Calculated properties

aqueous cleavage of the Si-N bond of SiCl(OH)2-NHSiH3 (a cluster model of nitride with leftover Cl) by H3PO4 with H3O⁺, 3 further explicit waters, etchant at 1 mol/L, its parts already together, associative path; r²SCAN-D4/SMD//B3LYP-D4 (remark: this method missed its lab check; ωB97M-V's Si-N barriers are far below those from measured etch rates); Gibbs free energy barrier at 25 °C (largest rise from the reactants or any preceding minimum) 37.9 kJ mol⁻¹; log10 of the pseudo-first-order Eyring rate constant per bond in s⁻¹ at 25 °C and 1 mol/L preassociated etchant 6.2
HF attack on the Si–N bond of Si(SiH3)2(NH2)–NHSiH3 (SiRN cluster model) in water, 3 further explicit waters, etchant at 1 mol/L, associative path; PBE0-D3(BJ)/SMD//B3LYP-D4 (remark: this method missed its lab check; probably overstates the barrier, as another protonated group would leave first; a lower path may exist; ωB97M-V's Si-N barriers are far below those from measured etch rates); Gibbs free energy barrier at 25 °C (largest rise from the reactants or any preceding minimum) 61.8 kJ mol⁻¹; log10(k_Eyring/s⁻¹) per bond at 25 °C with 1 mol/L etchant 2.0
reaction of the HF2⁻ anion with Zr(OH)3–OZr(OH)3 (model compound for ZrO2) that cleaves the Zr–O linkage in water, 3 further explicit waters, etchant at 1 mol/L, an alternative to the lowest path found, a path on which the metal first binds the new group; LC-ωPBE-D3(BJ)/SMD//B3LYP-D4 (remark: this method missed its lab check; the metal has fewer neighbors than in many solids, so may react far more easily than its film; the metal may hold too few waters; ωB97M-V's barriers on metals are below measured ones; forms with a further bridge, which can be much lower, were left out); Gibbs free energy barrier at 25 °C (largest rise from the reactants or any preceding minimum) 50.5 kJ mol⁻¹
the aqueous cleavage of the Si-Br bond of SiH2(SiH3)-Br (a cluster model of silicon after a halogen's etch) by water (helped by HF), 3 further explicit waters, etchant at 1 mol/L, an alternative to the lowest path found, direct path with no adduct; r²SCAN-D4/SMD//B3LYP-D4 (remark: this method missed its lab check; rough, as a constrained structure stands in for a saddle); Gibbs free energy barrier at 25 °C (largest rise from the reactants or any preceding minimum) 34.6 kJ mol⁻¹
oxidation of the Si–H bond in SiH2(OH)-H by peracetic acid in aqueous solution, 3 further explicit waters, etchant at 1 mol/L, multistep oxidation; r²SCAN-D4/SMD//B3LYP-D4 (remark: this method missed its lab check); Gibbs free energy barrier at 25 °C (largest rise from the reactants or any preceding minimum) 53.0 kJ mol⁻¹; log10(k_Eyring/s⁻¹) per bond at 25 °C with 1 mol/L etchant 3.5
aqueous cleavage of the B-O bond of [B(OH)F2-OSiH3]⁻ (a cluster model of borosilicate glass) by HF with H3O⁺, 3 further explicit waters, etchant at 1 mol/L, its parts already together, dissociative path; LC-ωPBE-D3(BJ)/SMD//B3LYP-D4 (remark: this method missed its lab check); Gibbs free energy barrier at 25 °C (largest rise from the reactants or any preceding minimum) 60.2 kJ mol⁻¹; log10 of the pseudo-first-order Eyring rate constant per bond in s⁻¹ at 25 °C and 1 mol/L preassociated etchant 2.3
hydrolytic cleavage of Si-O in Si(OH)3-OH facilitated by H3PO4, in water, 3 further explicit waters, etchant at 1 mol/L, a second alternative to the lowest path found, associative path; r²SCAN-D4/SMD//B3LYP-D4 (remark: this method missed its lab check); Gibbs free energy barrier at 25 °C (largest rise from the reactants or any preceding minimum) 68.1 kJ mol⁻¹
wet-chemical oxidation by H2O2 with added F⁻ of the Si-C bond of Si(OH)2F-CH2SiH3, a molecular cluster representing SiC or SiCO, in water, 3 further explicit waters, etchant at 1 mol/L, its parts already together, multistep oxidation; ωB97M-V/C-PCM//B3LYP-D4 (remark: this method missed its lab check; probably too high, as this functional overestimates saddles with a long O-O bond); Gibbs free energy barrier at 25 °C (largest rise from the reactants or any preceding minimum) 141.3 kJ mol⁻¹; log10 of the pseudo-first-order Eyring rate constant per bond in s⁻¹ at 25 °C and 1 mol/L preassociated etchant -12.0
reaction of the F⁻ anion with WO2(OH)–OWO2OH (model compound for WO3) that cleaves the W–O linkage in water, 3 further explicit waters, etchant at 1 mol/L, an alternative to the lowest path found, a path on which the metal first binds the new group; LC-ωPBE-D3(BJ)/SMD//B3LYP-D4 (remark: this method missed its lab check; the metal has fewer neighbors than in many solids, so may react far more easily than its film; the metal may hold too few waters; ωB97M-V's barriers on metals are below measured ones; forms with a further bridge, which can be much lower, were left out); Gibbs free energy barrier at 25 °C (largest rise from the reactants or any preceding minimum) 36.3 kJ mol⁻¹
reaction of the F⁻ anion with Y(OH)F(H2O)–OY(OH)2(H2O) (model compound for Y2O3) that cleaves the Y–O linkage in water, 3 further explicit waters, etchant at 1 mol/L, a path on which the metal first binds the new group; ωB97M-V/SMD//B3LYP-D4 (remark: this method missed its lab check; rough, as its top isn't a saddle; the metal has fewer neighbors than in many solids, so may react far more easily than its film; the metal may hold too few waters; ωB97M-V's barriers on metals are below measured ones; forms with a further bridge, which can be much lower, were left out); Gibbs free energy barrier at 25 °C (largest rise from the reactants or any preceding minimum) 34.1 kJ mol⁻¹; log10(k_Eyring/s⁻¹) per bond at 25 °C with 1 mol/L etchant 6.8
aqueous Si-Si cleavage reaction between HF and the Si(OH)3-SiH2F cluster model of silicon, 3 further explicit waters, etchant at 1 mol/L, associative path; ωB97M-V/C-PCM//B3LYP-D4 (remark: this method missed its lab check); Gibbs free energy barrier at 25 °C (largest rise from the reactants or any preceding minimum) 85.1 kJ mol⁻¹; log10(k_Eyring/s⁻¹) per bond at 25 °C with 1 mol/L etchant -2.1
Ge-O bond-breaking step in wet etching of GeO (modeled by the Ge(OH)-OGeOH cluster) by liquid water, 3 further explicit waters, in pure water, associative path; ωB97M-V/SMD//B3LYP-D4 (remark: this method missed its lab check); Gibbs free energy barrier at 25 °C (largest rise from the reactants or any preceding minimum) 36.3 kJ mol⁻¹; log10(k_Eyring/s⁻¹) per bond at 25 °C in pure water 6.4
NH3-mediated water attack that cleaves the Si–C bond of Si(OH)F2-CH3 (a molecular model of a low-κ organosilicate) in aqueous solution, 3 further explicit waters, etchant at 1 mol/L, associative path; ωB97M-V/SMD//B3LYP-D4 (remark: this method missed its lab check); Gibbs free energy barrier at 25 °C (largest rise from the reactants or any preceding minimum) 147.9 kJ mol⁻¹; log10(k_Eyring/s⁻¹) per bond at 25 °C with 1 mol/L etchant -13.1; log_10 of the second-order transition-state theory rate constant per bond in M⁻¹ s⁻¹ (25 °C, dilute limit) -13.1
reaction of the HF2⁻ anion with SiH2(OH)–SnH3 (model compound for SiGeSn) that cleaves the Si–Sn linkage in water, 3 further explicit waters, etchant at 1 mol/L, an alternative to the lowest path found, direct path with no adduct; ωB97M-V/SMD//B3LYP-D4 (remark: this method missed its lab check); Gibbs free energy barrier at 25 °C (largest rise from the reactants or any preceding minimum) 57.5 kJ mol⁻¹
wet-chemical scission of the organosilicate low-k model compound Si(CH3)2(OH)–OSi(OH)3 at its Si–O bond by F⁻ plus NH4⁺ in aqueous medium, 3 further explicit waters, etchant at 1 mol/L, its parts already together, associative path; LC-ωPBE-D3(BJ)/SMD//B3LYP-D4 (remark: this method missed its lab check); Gibbs free energy barrier at 25 °C (largest rise from the reactants or any preceding minimum) 76.7 kJ mol⁻¹; log10 of the pseudo-first-order Eyring rate constant per bond in s⁻¹ at 25 °C and 1 mol/L preassociated etchant -0.6
aqueous HF plus HCl cleavage of the Si-O bond at Si(OH)2-O in the strained SiO2 ring model Si(OH)2O(SiH2O)2, 3 further explicit waters, etchant at 1 mol/L, its parts already together, an alternative to the lowest path found, associative path; ωB97M-V/SMD//B3LYP-D4 (remark: this method missed its lab check); Gibbs free energy barrier at 25 °C (largest rise from the reactants or any preceding minimum) 60.2 kJ mol⁻¹
HF-induced splitting of SiF3-OSi(OH)3 (SiO2 model cluster) at its Si–O bond under aqueous conditions, 2 further explicit waters, etchant at 1 mol/L, an alternative to the lowest path found, associative path; LC-ωPBE-D3(BJ)/SMD//B3LYP-D4 (remark: this method missed its lab check); Gibbs free energy barrier at 25 °C (largest rise from the reactants or any preceding minimum) 45.0 kJ mol⁻¹
oxidative attack of aqueous H2O2 on the Si–C bond of the Si(OH)2F-CH3 cluster used to model a low-κ organosilicate, 3 further explicit waters, etchant at 1 mol/L, an alternative to the lowest path found, multistep oxidation; DLPNO-CCSD(T)/CBS//B3LYP-D4 plus ωB97M-V/SMD solvation (remark: this method missed its lab check); Gibbs free energy barrier at 25 °C (largest rise from the reactants or any preceding minimum) 160.3 kJ mol⁻¹
the aqueous cleavage of the Si-O bond of Si(OSiH3)(CH3)2-OSiH3 (a cluster model of a low-k organosilicate) by H3PO4 with H3O⁺, 3 further explicit waters, etchant at 1 mol/L, its parts already together, an alternative to the lowest path found, direct path with no adduct; ωB97M-V/SMD//B3LYP-D4 (remark: this method missed its lab check); Gibbs free energy barrier at 25 °C (largest rise from the reactants or any preceding minimum) 88.4 kJ mol⁻¹
SiF3-NHSiH3 + H3PO4 reaction in water (Si–N bond breaking, silicon nitride cluster model), 6 further explicit waters, etchant at 1 mol/L, an alternative to the lowest path found, associative path; ωB97M-V/SMD//B3LYP-D4 (remark: this method missed its lab check; rough, as a constrained structure stands in for a saddle; ωB97M-V's Si-N barriers are far below those from measured etch rates); Gibbs free energy barrier at 25 °C (largest rise from the reactants or any preceding minimum) 45.7 kJ mol⁻¹
Zr–O bond cleavage by H3PO4 in the zirconium silicate cluster model Zr(OSiH3)2(OH)-OSiH3 in aqueous solution, 3 further explicit waters, etchant at 1 mol/L, a path on which the metal first binds the new group; ωB97M-V/SMD//B3LYP-D4 (remark: this method missed its lab check; the metal has fewer neighbors than in many solids, so may react far more easily than its film; the metal may hold too few waters; ωB97M-V's barriers on metals are below measured ones; forms with a further bridge, which can be much lower, were left out); Gibbs free energy barrier at 25 °C (largest rise from the reactants or any preceding minimum) 52.1 kJ mol⁻¹; log10(k_Eyring/s⁻¹) per bond at 25 °C with 1 mol/L etchant 3.7
breaking by water, helped by H3PO4, of the Si-Si bond of an edge SiH(OH)-Si on a ten-atom silicon cage capped with H (a (100)-face cluster model of silicon), in aqueous solution, 3 further explicit waters, etchant at 1 mol/L, associative path; ωB97M-V/SMD//B3LYP-D4 (remark: this method missed its lab check); Gibbs free energy barrier at 25 °C (largest rise from the reactants or any preceding minimum) 93.6 kJ mol⁻¹; log10(k_Eyring/s⁻¹) per bond at 25 °C with 1 mol/L etchant -3.6; log_10 of the second-order transition-state theory rate constant per bond in M⁻¹ s⁻¹ (25 °C, dilute limit) -3.6
aqueous cleavage of the Zn-O bond of Zn(OH)(H2O)2-OGa(OH)2(H2O) (a cluster model of an oxide of In, Ga, Zn or Sn, such as IGZO or ITO) by HF with H3O⁺, 3 further explicit waters, etchant at 1 mol/L, its parts already together, an alternative to the lowest path found, a path on which the metal first binds the new group; LC-ωPBE-D3(BJ)/SMD//B3LYP-D4 (remark: this method missed its lab check; the metal has fewer neighbors than in many solids, so may react far more easily than its film; the metal may hold too few waters; ωB97M-V's barriers on metals are below measured ones; forms with a further bridge, which can be much lower, were left out); Gibbs free energy barrier at 25 °C (largest rise from the reactants or any preceding minimum) 32.4 kJ mol⁻¹
reaction of the OH⁻ anion with Si(GeH3)(OH)2–GeH3 (model compound for SiGe) that cleaves the Si–Ge linkage in water, 6 further explicit waters, etchant at 1 mol/L, associative path; ωB97M-V/C-PCM//B3LYP-D4 (remark: this method missed its lab check; ωB97M-V's barriers for Ge and SiGe are far above those from measured etch rates); Gibbs free energy barrier at 25 °C (largest rise from the reactants or any preceding minimum) 60.6 kJ mol⁻¹; log10(k_Eyring/s⁻¹) per bond at 25 °C with 1 mol/L etchant 2.2
the aqueous cleavage of the Si-Si bond of Si(OH)3-Si(SiH3)3 (a cluster model of silicon) by OH⁻, 3 further explicit waters, etchant at 1 mol/L, associative path; ωB97M-V/SMD//B3LYP-D4 (remark: this method missed its lab check); Gibbs free energy barrier at 25 °C (largest rise from the reactants or any preceding minimum) 54.2 kJ mol⁻¹; log10(k_Eyring/s⁻¹) per bond at 25 °C with 1 mol/L etchant 3.3; log_10 of the second-order transition-state theory rate constant per bond in M⁻¹ s⁻¹ (25 °C, dilute limit) 6.5
wet-etch cleavage of the Si-C bond of SiF3-C2H5 by F⁻ in water (cluster stand-in for an as-deposited or plasma-exposed low-k film), 3 further explicit waters, etchant at 1 mol/L, an alternative to the lowest path found, associative path; r²SCAN-D4/SMD//B3LYP-D4 (remark: this method missed its lab check); Gibbs free energy barrier at 25 °C (largest rise from the reactants or any preceding minimum) 125.0 kJ mol⁻¹
Si-O bond-breaking step in wet etching of SiO2 (modeled by the Si(OSiH3)F2-OSiH3 cluster) by liquid water, 2 further explicit waters, in pure water, associative path; DLPNO-CCSD(T)/CBS//B3LYP-D4 plus ωB97M-V/SMD solvation (remark: this method missed its lab check); Gibbs free energy barrier at 25 °C (largest rise from the reactants or any preceding minimum) 71.7 kJ mol⁻¹; log10(k_Eyring/s⁻¹) per bond at 25 °C in pure water 0.2
In-As bond oxidation in an aqueous medium with H2O2 as the oxidizing agent (InAs represented by an In(OH)2(H2O)-AsH2 cluster), 2 further explicit waters, etchant at 1 mol/L, multistep oxidation; ωB97M-V/SMD//B3LYP-D4 (remark: this method missed its lab check; probably too high, as this functional overestimates saddles with a long O-O bond; the metal has fewer neighbors than in many solids, so may react far more easily than its film; the metal may hold too few waters; ωB97M-V's barriers on metals are below measured ones); Gibbs free energy barrier at 25 °C (largest rise from the reactants or any preceding minimum) 125.4 kJ mol⁻¹; log10(k_Eyring/s⁻¹) per bond at 25 °C with 1 mol/L etchant -9.2
Hf–O bond cleavage in Hf(OH)3-OHf(OH)3 (a cluster model of HfO2) by HF together with H3O⁺ in aqueous solution, 3 further explicit waters, etchant at 1 mol/L, its parts already together, a path on which the metal first binds the new group; ωB97M-V/C-PCM//B3LYP-D4 (remark: this method missed its lab check; the metal has fewer neighbors than in many solids, so may react far more easily than its film; the metal may hold too few waters; ωB97M-V's barriers on metals are below measured ones; forms with a further bridge, which can be much lower, were left out); Gibbs free energy barrier at 25 °C (largest rise from the reactants or any preceding minimum) 49.6 kJ mol⁻¹; log10 of the pseudo-first-order Eyring rate constant per bond in s⁻¹ at 25 °C and 1 mol/L preassociated etchant 4.1
aqueous cleavage of the Si-O bond of Si(C(CH3)3)(CH3)2-OSiH3 (a cluster model of a silylated oxide or low-k film) by HF2⁻, 3 further explicit waters, etchant at 1 mol/L, an alternative to the lowest path found, associative path; PBE0-D3(BJ)/SMD//B3LYP-D4 (remark: this method missed its lab check); Gibbs free energy barrier at 25 °C (largest rise from the reactants or any preceding minimum) 112.1 kJ mol⁻¹
aqueous-phase Si–C scission by H3PO4 in the Si(OH)2F-CH2SiH3 cluster model of SiC or SiCO, 3 further explicit waters, etchant at 1 mol/L, associative path; r²SCAN-D4/SMD//B3LYP-D4 (remark: this method missed its lab check); Gibbs free energy barrier at 25 °C (largest rise from the reactants or any preceding minimum) 141.8 kJ mol⁻¹; log10(k_Eyring/s⁻¹) per bond at 25 °C with 1 mol/L etchant -12.0
the aqueous cleavage of the Ge-O bond of Ge(GeH3)2(OH)-OGeH3 (a cluster model of germanium's native oxide) by HF with H3O⁺, 3 further explicit waters, etchant at 1 mol/L, its parts already together, direct path with no adduct; ωB97M-V/C-PCM//B3LYP-D4 (remark: this method missed its lab check; a lower path may exist); Gibbs free energy barrier at 25 °C (largest rise from the reactants or any preceding minimum, including off-path minima) 21.8 kJ mol⁻¹; log10 of the pseudo-first-order Eyring rate constant per bond in s⁻¹ at 25 °C and 1 mol/L preassociated etchant 9.0